Relaxed structures from a DFT study of these cases:
- an O vacancy with added H near the interface of SiO2 on the polar faces of GaN
- an O vacancy near the interface of SiO2 on the polar faces of GaN

They can include metastable forms and reference structures, such as a clean host or a free molecule. Learned potentials proposed many of the starting structures, and made any amorphous part.

A periodic cell (Ga79H7N75O72Si33, net moment 1 μB), relaxed in r2SCAN:
266
Lattice="11.4786 0 0 -0.4415 11.4701 0 0.483 -0.349 25.1699" pbc="T T T"
N 2.295 8.852 0.427
N 8.453 7.205 0.507
N 4.589 11.117 0.591
N 9.376 4.185 0.691
N 6.245 4.884 0.737
N 3.219 5.736 0.704
N 0.112 6.482 0.706
N 5.406 8.016 0.675
N 1.88 0.463 0.84
N 1.004 3.47 0.839
N 10.702 9.564 0.819
N 7.715 10.359 0.835
N 10.309 1.19 0.899
N 7.192 1.928 0.888
N 4.105 2.725 0.956
Ga 10.248 7.736 1.249
Ga 4.067 9.351 1.209
Ga 3.712 0.885 1.34
Ga 8.01 5.434 1.264
Ga 1.875 7.063 1.255
Ga 7.193 8.553 1.32
Ga 1.021 10.092 1.312
Ga 6.752 0.116 1.378
Ga 8.972 2.433 1.431
Ga 2.758 3.998 1.427
Ga 11.118 4.74 1.354
Ga 4.993 6.206 1.362
Ga 0.558 1.706 1.496
Ga 5.875 3.188 1.517
Ga 9.448 10.891 1.489
N 1.894 7.044 3.235
N 10.247 7.773 3.238
N 4.088 9.316 3.207
N 6.749 0.119 3.336
N 3.674 0.889 3.319
N 11.143 4.721 3.311
N 8.056 5.493 3.251
N 4.983 6.254 3.301
N 7.187 8.535 3.271
N 1.016 10.069 3.271
N 0.579 1.676 3.414
N 8.948 2.435 3.382
N 5.865 3.188 3.43
N 2.762 3.975 3.358
N 9.413 10.844 3.411
Ga 3.212 5.768 3.937
Ga 0.118 6.52 3.896
Ga 8.503 7.259 3.931
Ga 5.41 8.047 3.912
Ga 2.344 8.813 3.917
Ga 10.739 9.538 3.94
Ga 4.54 11.078 3.949
Ga 1.909 0.374 3.958
Ga 10.285 1.167 4.02
Ga 7.186 1.897 4.005
Ga 4.079 2.676 3.994
Ga 0.997 3.472 3.99
Ga 9.372 4.237 3.957
Ga 6.311 4.994 3.972
Ga 7.631 10.313 3.966
N 1.895 0.372 5.91
N 7.174 1.906 5.941
N 4.076 2.684 5.943
N 0.997 3.454 5.921
N 9.371 4.235 5.908
N 6.303 4.993 5.918
N 3.228 5.754 5.881
N 0.129 6.513 5.867
N 8.504 7.268 5.897
N 5.426 8.041 5.881
N 2.348 8.819 5.873
N 10.747 9.55 5.893
N 7.635 10.315 5.923
N 4.546 11.084 5.908
N 10.286 1.154 5.967
Ga 8.939 2.442 6.534
Ga 5.856 3.208 6.549
Ga 2.752 3.987 6.548
Ga 11.149 4.724 6.524
Ga 1.911 7.033 6.499
Ga 10.275 7.781 6.524
Ga 9.416 10.809 6.54
Ga 6.75 0.119 6.565
Ga 3.654 0.881 6.552
Ga 0.597 1.662 6.559
Ga 8.052 5.496 6.58
Ga 4.982 6.264 6.56
Ga 7.183 8.538 6.564
Ga 4.109 9.304 6.556
Ga 1.02 10.069 6.568
N 1.939 7.036 8.423
N 6.765 0.121 8.524
N 3.65 0.881 8.5
N 0.609 1.655 8.518
N 8.925 2.439 8.464
N 5.846 3.216 8.497
N 2.724 3.995 8.488
N 11.144 4.703 8.468
N 8.035 5.488 8.549
N 4.989 6.258 8.519
N 10.274 7.783 8.48
N 7.197 8.543 8.541
N 4.127 9.302 8.507
N 1.024 10.074 8.54
N 9.44 10.797 8.497
Ga 10.274 1.161 9.012
Ga 0.177 6.508 8.992
Ga 7.163 1.934 9.125
Ga 4.051 2.707 9.057
Ga 9.379 4.204 9.125
Ga 7.677 10.337 9.142
Ga 1.914 0.375 9.212
Ga 0.984 3.448 9.173
Ga 6.258 4.974 9.233
Ga 3.218 5.76 9.17
Ga 8.526 7.26 9.153
Ga 5.422 8.025 9.199
Ga 2.363 8.787 9.167
Ga 10.763 9.528 9.198
Ga 4.539 11.087 9.151
N 10.239 1.167 10.895
N 3.987 2.745 10.943
N 0.239 6.499 10.858
N 7.138 1.946 11.075
N 9.366 4.192 11.07
N 3.237 5.75 11.094
N 2.392 8.784 11.079
N 7.748 10.351 11.145
N 4.544 11.131 11.093
N 0.908 3.419 11.199
N 6.219 4.938 11.25
N 8.54 7.244 11.165
N 5.477 8.02 11.187
N 10.798 9.472 11.242
N 1.929 0.386 11.272
Ga 11.118 4.831 11.599
Ga 7.239 8.571 11.607
Ga 6.764 0.152 11.674
Ga 3.758 1.014 11.699
Ga 0.456 1.567 11.673
Ga 8.927 2.4 11.662
Ga 5.72 3.103 11.72
Ga 10.386 7.585 11.655
Ga 9.569 10.895 11.682
Ga 2.728 3.99 11.787
Ga 8.017 5.419 11.759
Ga 1.919 7.009 11.774
Ga 4.115 9.337 11.885
Ga 1.132 9.999 11.905
Ga 4.917 6.265 11.951
O 10.638 6.038 13.056
O 10.953 0.301 13.199
O 4.899 2.068 13.21
H 2.722 3.94 13.313
H 1.699 6.904 13.282
O 6.698 -0.071 13.446
O 8.964 2.01 13.438
O 8.171 5.358 13.556
O 1.411 9.75 13.68
O 4.815 6.416 13.787
H 7.339 9.142 13.818
Si 9.601 5.599 14.239
Si 9.854 0.953 14.257
Si 7.05 10.507 14.483
Si 4.953 2.455 14.805
O 8.514 11.153 14.8
O 6.06 3.66 14.885
Si 2.359 9.505 14.945
O 10.107 4.273 14.988
O 3.161 8.101 14.968
O 3.484 10.694 14.997
Si 3.944 6.699 15.123
O 3.5 2.936 15.324
O 2.834 5.51 15.326
O 9.613 6.864 15.26
O 10.613 1.705 15.466
O 0.973 3.559 15.684
O 6.053 10.296 15.736
O 5.41 1.233 15.757
Si 10.894 3.236 15.942
Si 2.495 4.051 15.931
O 7.398 5.831 16.048
Si 4.668 11.128 16.007
Si 6.784 4.311 16.181
O 1.504 9.575 16.307
O 4.817 6.792 16.534
Si 8.534 6.945 16.453
O 8.174 8.525 16.649
O 7.901 3.275 16.714
O 10.476 9.89 16.875
O 5.636 4.447 17.322
O 10.352 3.358 17.482
O 2.636 4.12 17.518
Si 0.477 9.61 17.519
Si 8.999 9.654 17.503
O 4.199 10.833 17.519
O 8.076 10.971 17.691
Si 5.281 5.945 17.859
O 9.139 6.485 17.878
Si 8.822 3.2 18.056
O 0.5 8.188 18.319
O 0.902 10.816 18.537
O 6.616 6.446 18.686
O 8.583 1.818 18.841
Si 2.75 4.881 18.92
O 4.069 5.834 18.917
Si 4.862 -0.155 19.049
Si 7.997 0.322 19.009
O 9.342 9.19 19.022
O 8.357 4.37 19.088
Si 8.146 5.98 19.067
O 6.406 0.3 19.159
O 1.46 5.82 19.188
O 3.975 1.18 19.301
Si 0.988 7.313 19.596
O 2.893 3.677 19.97
O 4.023 10.061 20.021
Si 1.183 -0.125 20.069
O 2.266 8.06 20.241
O 1.625 1.417 20.296
Si 3.105 2.119 20.307
Si 9.419 10.103 20.37
O 8.133 11.077 20.351
O 8.606 6.623 20.465
O 10.681 11.104 20.48
O 11.237 7.133 20.658
Si 2.864 9.388 20.949
O 1.673 10.478 21.06
Si 9.778 7.364 21.308
O 9.486 8.95 21.485
O 3.94 2.204 21.685
O 5.351 0.042 22.317
O 3.244 8.941 22.47
Si 4.827 1.474 22.804
O 9.669 6.749 22.827
O 5.734 8.955 23.388
O 4.924 4.472 23.489
O 11.064 4.579 23.528
O 2.328 5.036 23.546
O 1.124 7.638 23.493
O 6.042 2.234 23.572
O 9.776 2.221 23.606
O 8.364 4.409 23.619
O 6.975 6.558 23.644
O 1.119 1.185 23.717
O 7.786 -0.253 23.789
O 4.275 6.908 23.788
O 8.319 8.63 23.825
Si 2.284 8.697 23.776
O 9.91 10.648 23.814
Ga 5.598 10.695 23.765
O 3.699 1.014 23.945
Ga 0.761 5.889 23.916
Si 8.528 7.045 23.939
O 1.623 10.191 23.869
Si 9.791 3.76 24.036
Ga 6.604 4.002 23.96
Ga 10.854 0.888 24.096
Si 3.777 5.379 24.077
Si 5.735 7.556 24.074
Si 8.444 10.165 24.235
Si 2.304 0.27 24.251
H 7.647 1.547 25.032
H 1.496 3.066 24.985
H 11.13 9.336 24.972
H 4.673 2.402 25.112

A periodic cell (Ga79H7N75O72Si33, net moment 1 μB), relaxed in r2SCAN:
266
Lattice="11.4786 0 0 -0.4415 11.4701 0 0.483 -0.349 25.1699" pbc="T T T"
N 2.301 8.86 0.428
N 8.459 7.212 0.509
N 4.597 11.126 0.59
N 9.384 4.191 0.692
N 6.253 4.892 0.736
N 3.227 5.744 0.704
N 0.118 6.488 0.708
N 5.413 8.026 0.674
N 1.888 0.47 0.845
N 1.014 3.477 0.841
N 10.709 9.572 0.82
N 7.724 10.368 0.836
N 10.318 1.197 0.899
N 7.202 1.936 0.887
N 4.115 2.734 0.957
Ga 10.256 7.744 1.249
Ga 4.075 9.361 1.206
Ga 3.721 0.893 1.338
Ga 8.018 5.441 1.264
Ga 1.882 7.071 1.253
Ga 7.2 8.562 1.32
Ga 1.028 10.099 1.315
Ga 6.76 0.125 1.377
Ga 8.981 2.44 1.431
Ga 2.767 4.006 1.426
Ga 11.126 4.747 1.355
Ga 5.002 6.215 1.359
Ga 0.566 1.714 1.497
Ga 5.886 3.196 1.517
Ga 9.457 10.899 1.49
N 1.906 7.053 3.233
N 10.258 7.783 3.238
N 4.1 9.325 3.205
N 6.762 0.128 3.336
N 3.686 0.897 3.318
N 11.154 4.729 3.313
N 8.069 5.501 3.251
N 4.997 6.263 3.299
N 7.199 8.544 3.271
N 1.028 10.078 3.273
N 0.59 1.685 3.416
N 8.961 2.443 3.383
N 5.88 3.197 3.429
N 2.775 3.984 3.359
N 9.425 10.853 3.412
Ga 3.225 5.779 3.932
Ga 0.13 6.529 3.892
Ga 8.514 7.267 3.93
Ga 5.422 8.057 3.91
Ga 2.357 8.822 3.915
Ga 10.75 9.548 3.941
Ga 4.553 11.087 3.947
Ga 1.922 0.384 3.958
Ga 10.297 1.176 4.022
Ga 7.201 1.906 4.006
Ga 4.094 2.685 3.99
Ga 1.009 3.481 3.991
Ga 9.383 4.244 3.958
Ga 6.324 5.003 3.971
Ga 7.644 10.322 3.967
N 1.911 0.384 5.912
N 7.194 1.915 5.944
N 4.098 2.693 5.939
N 1.014 3.464 5.925
N 9.386 4.24 5.91
N 6.321 5.002 5.918
N 3.246 5.768 5.875
N 0.144 6.525 5.863
N 8.519 7.276 5.897
N 5.443 8.052 5.879
N 2.365 8.829 5.87
N 10.761 9.561 5.894
N 7.652 10.324 5.925
N 4.564 11.092 5.906
N 10.303 1.164 5.97
Ga 3.674 0.891 6.545
Ga 8.958 2.448 6.544
Ga 5.877 3.216 6.549
Ga 2.776 3.999 6.535
Ga 11.162 4.738 6.516
Ga 1.927 7.043 6.495
Ga 10.29 7.792 6.521
Ga 9.432 10.822 6.545
Ga 6.768 0.128 6.567
Ga 0.612 1.672 6.562
Ga 8.069 5.504 6.582
Ga 5 6.275 6.557
Ga 7.2 8.548 6.564
Ga 4.126 9.313 6.554
Ga 1.036 10.077 6.563
N 1.957 7.047 8.419
N 6.786 0.131 8.524
N 3.676 0.893 8.492
N 0.63 1.669 8.531
N 8.951 2.44 8.479
N 5.873 3.224 8.498
N 2.758 4.012 8.472
N 11.157 4.722 8.459
N 5.013 6.27 8.515
N 10.29 7.795 8.475
N 7.216 8.552 8.54
N 4.146 9.311 8.504
N 1.043 10.082 8.533
N 9.458 10.812 8.504
N 8.057 5.493 8.553
Ga 10.294 1.165 9.04
Ga 0.193 6.526 8.99
Ga 7.184 1.939 9.135
Ga 4.077 2.718 9.052
Ga 1.015 3.487 9.132
Ga 9.4 4.208 9.134
Ga 7.694 10.345 9.146
Ga 4.561 11.097 9.15
Ga 1.948 0.376 9.192
Ga 6.278 4.984 9.234
Ga 3.243 5.777 9.162
Ga 8.546 7.268 9.152
Ga 5.441 8.036 9.201
Ga 2.382 8.798 9.165
Ga 10.78 9.538 9.199
N 10.291 1.168 10.945
N 4.014 2.757 10.936
N 0.255 6.515 10.857
N 7.167 1.945 11.086
N 0.955 3.479 11.148
N 9.391 4.186 11.081
N 3.265 5.773 11.083
N 2.406 8.8 11.075
N 7.763 10.357 11.141
N 4.562 11.141 11.086
N 8.558 7.25 11.165
N 5.493 8.032 11.191
N 10.813 9.476 11.216
N 1.963 0.398 11.272
N 6.238 4.947 11.251
Ga 0.545 1.646 11.515
Ga 11.136 4.853 11.596
Ga 7.256 8.579 11.602
Ga 6.783 0.15 11.687
Ga 3.794 1.028 11.711
Ga 8.956 2.395 11.701
Ga 5.747 3.108 11.718
Ga 10.403 7.601 11.653
Ga 9.575 10.877 11.728
Ga 2.768 4.019 11.773
Ga 8.038 5.423 11.757
Ga 1.939 7.024 11.769
Ga 4.127 9.352 11.886
Ga 1.128 10.005 11.899
Ga 4.937 6.28 11.957
O 10.653 6.036 13.062
O 4.898 2.049 13.201
O 10.755 0.035 13.323
H 2.735 3.951 13.296
H 1.723 6.89 13.276
O 6.648 -0.138 13.445
O 8.927 1.952 13.458
O 8.182 5.354 13.552
O 1.376 9.701 13.666
O 4.803 6.419 13.792
H 7.358 9.138 13.868
Si 9.611 5.584 14.24
Si 9.765 0.872 14.315
Si 6.974 10.477 14.535
Si 4.94 2.433 14.801
O 6.052 3.633 14.879
Si 2.309 9.483 14.945
O 10.104 4.243 14.971
O 3.144 8.097 14.986
O 3.394 10.707 15.007
O 8.342 11.212 14.995
Si 3.928 6.691 15.129
O 3.487 2.924 15.308
O 2.82 5.496 15.325
O 9.613 6.838 15.274
O 10.61 1.668 15.447
O 5.383 1.203 15.748
O 0.963 3.534 15.68
O 5.931 10.217 15.739
Si 10.882 3.195 15.926
Si 2.482 4.034 15.926
O 7.387 5.803 16.044
Si 4.591 11.109 16.015
Si 6.772 4.284 16.179
O 1.44 9.544 16.299
O 4.801 6.771 16.541
Si 8.521 6.918 16.455
O 8.143 8.494 16.649
O 7.885 3.246 16.712
O 10.424 9.89 16.891
O 5.619 4.421 17.314
O 10.336 3.32 17.467
O 2.629 4.095 17.514
Si 0.429 9.606 17.522
Si 8.947 9.632 17.51
O 4.129 10.843 17.532
O 7.999 10.926 17.717
Si 5.265 5.917 17.861
O 9.124 6.461 17.881
Si 8.81 3.167 18.051
O 0.461 8.19 18.332
O 0.87 10.815 18.53
O 6.603 6.409 18.691
O 8.563 1.786 18.84
Si 2.725 4.864 18.914
O 4.054 5.802 18.921
Si 7.952 0.301 19.025
O 9.295 9.163 19.027
Si 4.817 -0.149 19.059
O 8.353 4.339 19.085
Si 8.135 5.949 19.07
O 6.36 0.304 19.173
O 1.438 5.814 19.158
O 3.934 1.186 19.312
Si 0.968 7.301 19.591
O 2.835 3.669 19.979
O 3.984 10.065 20.029
Si 1.144 -0.142 20.068
O 2.254 8.036 20.236
O 1.592 1.396 20.322
Si 3.064 2.114 20.323
Si 9.379 10.083 20.369
O 8.089 11.053 20.366
O 8.597 6.592 20.469
O 10.637 11.092 20.466
O 11.226 7.112 20.662
Si 2.83 9.372 20.945
O 1.619 10.44 21.055
Si 9.765 7.346 21.305
O 9.467 8.931 21.484
O 3.913 2.208 21.694
O 5.349 0.053 22.313
O 3.23 8.937 22.464
Si 4.821 1.483 22.801
O 9.666 6.745 22.831
O 5.732 8.965 23.386
O 4.928 4.482 23.487
O 11.07 4.581 23.528
O 2.332 5.047 23.547
O 1.115 7.647 23.504
O 6.04 2.244 23.564
O 9.78 2.225 23.609
O 8.368 4.411 23.621
O 6.976 6.564 23.646
O 1.126 1.193 23.721
O 7.791 -0.246 23.788
O 4.278 6.918 23.79
O 8.32 8.636 23.829
Si 2.281 8.702 23.779
Ga 5.602 10.706 23.758
O 9.916 10.653 23.812
Ga 0.763 5.896 23.917
Si 8.53 7.051 23.942
O 1.628 10.2 23.872
O 3.706 1.018 23.954
Si 9.796 3.765 24.037
Ga 6.608 4.009 23.957
Ga 10.861 0.893 24.096
Si 3.782 5.388 24.076
Si 5.739 7.566 24.073
Si 8.449 10.172 24.235
Si 2.31 0.277 24.256
H 7.658 1.555 25.031
H 1.504 3.073 24.987
H 11.138 9.344 24.973
H 4.684 2.41 25.112

A periodic cell (Ga79H7N75O72Si33, net moment 1 μB), relaxed in r2SCAN:
266
Lattice="11.4786 0 0 -0.4415 11.4701 0 0.483 -0.349 25.1699" pbc="T T T"
N 2.286 8.846 0.44
N 8.447 7.2 0.503
N 4.584 11.108 0.594
N 9.37 4.177 0.692
N 6.239 4.877 0.743
N 3.214 5.728 0.707
N 0.108 6.472 0.711
N 5.399 8.011 0.679
N 1 3.461 0.845
N 10.695 9.556 0.825
N 7.709 10.352 0.835
N 1.871 0.451 0.857
N 10.304 1.184 0.903
N 7.187 1.92 0.892
N 4.099 2.717 0.965
Ga 10.242 7.727 1.25
Ga 4.062 9.345 1.215
Ga 3.707 0.875 1.344
Ga 8.005 5.428 1.263
Ga 1.87 7.054 1.262
Ga 7.187 8.546 1.32
Ga 1.012 10.081 1.328
Ga 6.745 0.108 1.38
Ga 8.965 2.425 1.433
Ga 2.753 3.991 1.432
Ga 11.112 4.731 1.357
Ga 4.988 6.2 1.365
Ga 0.552 1.698 1.505
Ga 5.87 3.179 1.522
Ga 9.442 10.884 1.49
N 8.051 5.483 3.25
N 1.891 7.034 3.242
N 10.243 7.763 3.237
N 4.083 9.307 3.214
N 6.743 0.109 3.339
N 3.671 0.878 3.327
N 11.139 4.71 3.313
N 4.978 6.245 3.305
N 7.181 8.525 3.271
N 1.012 10.057 3.284
N 0.574 1.665 3.422
N 8.943 2.423 3.384
N 5.861 3.177 3.434
N 2.759 3.965 3.364
N 9.408 10.833 3.412
Ga 3.209 5.757 3.943
Ga 0.113 6.509 3.896
Ga 8.499 7.248 3.929
Ga 5.405 8.038 3.916
Ga 2.342 8.802 3.927
Ga 10.732 9.527 3.943
Ga 1.906 0.364 3.965
Ga 10.279 1.156 4.024
Ga 7.182 1.885 4.009
Ga 4.076 2.666 3.999
Ga 0.993 3.462 3.994
Ga 9.368 4.225 3.957
Ga 6.307 4.983 3.973
Ga 7.626 10.304 3.967
Ga 4.537 11.068 3.958
N 1.895 0.36 5.918
N 7.171 1.891 5.945
N 4.075 2.672 5.949
N 0.996 3.441 5.924
N 9.369 4.22 5.907
N 6.298 4.978 5.918
N 3.225 5.741 5.888
N 0.126 6.501 5.866
N 8.503 7.256 5.89
N 5.421 8.03 5.886
N 2.348 8.808 5.887
N 10.744 9.538 5.894
N 7.63 10.303 5.921
N 4.545 11.07 5.923
N 10.281 1.14 5.97
Ga 8.935 2.428 6.538
Ga 11.146 4.711 6.521
Ga 1.905 7.018 6.498
Ga 10.271 7.769 6.525
Ga 9.408 10.794 6.545
Ga 6.755 0.104 6.576
Ga 3.652 0.871 6.557
Ga 0.591 1.65 6.561
Ga 5.856 3.192 6.555
Ga 2.749 3.972 6.554
Ga 8.049 5.485 6.576
Ga 4.981 6.25 6.562
Ga 7.184 8.526 6.56
Ga 4.11 9.291 6.57
Ga 1.013 10.058 6.57
N 1.933 7.02 8.425
N 6.771 0.103 8.539
N 3.652 0.872 8.51
N 0.606 1.638 8.517
N 8.922 2.42 8.467
N 5.849 3.191 8.505
N 2.722 3.981 8.496
N 11.145 4.689 8.463
N 8.031 5.473 8.532
N 4.99 6.241 8.521
N 10.274 7.77 8.475
N 7.197 8.525 8.52
N 4.13 9.289 8.543
N 1.018 10.063 8.547
N 9.43 10.774 8.496
Ga 10.269 1.136 9.012
Ga 0.166 6.491 8.993
Ga 7.168 1.914 9.145
Ga 4.053 2.7 9.069
Ga 9.376 4.195 9.111
Ga 2.339 8.768 9.14
Ga 4.552 11.099 9.137
Ga 1.912 0.368 9.219
Ga 0.976 3.43 9.177
Ga 6.265 4.954 9.227
Ga 3.218 5.748 9.17
Ga 8.518 7.249 9.165
Ga 5.463 7.994 9.198
Ga 10.75 9.513 9.199
Ga 7.675 10.293 9.185
N 10.237 1.138 10.891
N 0.238 6.488 10.861
N 3.995 2.731 10.958
N 9.363 4.18 11.046
N 7.138 1.915 11.107
N 3.232 5.746 11.092
N 8.532 7.223 11.11
N 2.379 8.776 11.091
N 7.744 10.301 11.144
N 4.552 11.118 11.134
N 0.901 3.399 11.193
N 6.218 4.923 11.238
N 5.488 8.012 11.199
N 1.941 0.378 11.259
N 10.798 9.459 11.252
Ga 4.141 9.299 11.488
Ga 8.944 2.396 11.642
Ga 11.108 4.811 11.598
Ga 10.351 7.56 11.636
Ga 6.821 0.105 11.72
Ga 3.748 1.015 11.732
Ga 0.449 1.545 11.7
Ga 5.728 3.092 11.736
Ga 8.023 5.429 11.729
Ga 9.54 10.87 11.676
Ga 2.715 3.983 11.779
Ga 1.901 6.975 11.784
Ga 4.923 6.242 11.947
Ga 7.282 8.533 11.929
Ga 1.105 10.015 11.907
O 10.627 6.001 13.054
O 11.096 0.369 13.175
O 4.873 2.055 13.246
H 2.68 3.988 13.3
H 1.681 6.938 13.294
O 9.101 2.074 13.423
O 8.148 5.332 13.526
H 7.377 8.466 13.465
O 6.261 11.22 13.462
O 1.474 9.809 13.663
O 4.816 6.337 13.783
Si 10.007 1.02 14.239
Si 9.559 5.602 14.227
O 8.627 11.23 14.733
Si 4.85 2.548 14.819
O 3.305 8.195 14.789
Si 7.437 0.077 14.851
O 6.02 3.69 14.88
Si 2.405 9.533 14.929
O 10.013 4.297 15.039
O 3.493 10.744 15.018
Si 3.975 6.756 15.097
O 3.401 3.116 15.229
O 9.582 6.892 15.218
O 2.775 5.678 15.377
O 10.742 1.775 15.459
O 0.912 3.77 15.738
O 5.142 1.38 15.89
Si 2.447 4.204 15.944
O 6.085 10.669 15.908
Si 10.87 3.312 15.977
O 7.371 5.869 16.018
Si 4.573 11.243 16.113
Si 6.754 4.353 16.167
O 1.568 9.465 16.299
Si 8.518 6.975 16.423
O 4.819 6.878 16.522
O 7.854 3.315 16.725
O 8.18 8.55 16.658
O 10.542 9.838 16.844
O 5.6 4.514 17.299
O 10.305 3.366 17.509
O 2.669 4.168 17.522
Si 0.53 9.556 17.509
Si 9.058 9.655 17.476
O 4.049 10.845 17.579
O 8.217 11.028 17.666
Si 5.276 6.015 17.844
O 9.13 6.48 17.84
Si 8.769 3.229 18.068
O 0.538 8.148 18.327
O 0.953 10.775 18.515
O 6.616 6.503 18.664
O 8.51 1.849 18.851
Si 2.788 4.902 18.937
O 4.072 5.901 18.914
Si 8.032 0.315 18.977
Si 8.138 6.016 19.046
O 9.387 9.195 19.003
Si 4.877 -0.191 19.094
O 6.444 0.175 19.075
O 8.317 4.403 19.1
O 1.479 5.798 19.249
O 4.081 1.183 19.406
Si 1.001 7.296 19.628
Si 1.223 -0.126 20.034
O 2.978 3.684 19.963
O 4.059 10.022 20.064
O 1.661 1.425 20.228
Si 3.139 2.127 20.331
O 2.262 8.057 20.287
Si 9.456 10.111 20.348
O 8.172 11.088 20.327
O 8.602 6.666 20.44
O 10.721 11.111 20.448
O 11.236 7.125 20.669
Si 2.874 9.385 20.98
O 1.709 10.506 21.057
Si 9.774 7.377 21.302
O 9.51 8.969 21.476
O 3.878 2.218 21.762
O 5.356 0.058 22.31
O 3.239 8.956 22.507
Si 4.81 1.47 22.829
O 9.652 6.748 22.815
O 5.731 8.952 23.39
O 4.925 4.48 23.485
O 11.052 4.58 23.528
O 2.324 5.026 23.549
O 1.118 7.627 23.5
O 6.022 2.231 23.601
O 9.776 2.216 23.606
O 8.356 4.4 23.622
O 6.966 6.556 23.647
O 1.123 1.183 23.729
O 7.78 -0.255 23.79
O 4.264 6.908 23.795
O 8.317 8.63 23.818
Si 2.268 8.691 23.799
O 9.906 10.647 23.819
Ga 5.591 10.693 23.759
Ga 0.758 5.879 23.921
Si 8.52 7.044 23.934
O 1.586 10.177 23.887
O 3.707 0.963 23.976
Si 9.784 3.755 24.037
Ga 6.597 4 23.967
Ga 10.855 0.886 24.1
Si 3.773 5.375 24.079
Si 5.726 7.553 24.077
Si 8.438 10.164 24.234
Si 2.293 0.252 24.268
H 7.64 1.539 25.036
H 1.494 3.051 24.992
H 11.13 9.331 24.979
H 4.674 2.394 25.121
